BaHfN2 (space group P4/nmm) / r²SCAN+rVV10 / density ρ 8.05 g cm⁻³ / E_compound − E_competing phases -111 meV/atom / cohesive energy (E_coh) 6.27 eV atom⁻¹